First-principles data

## WS2, sheet, bilayer, one layer rotated by 180°, S directly above W
LDA results
computed band gap: 1.33 eV

## Mg2CdZnSe4 [C2/m]
r2SCAN results
volume: 20.7 Å³/atom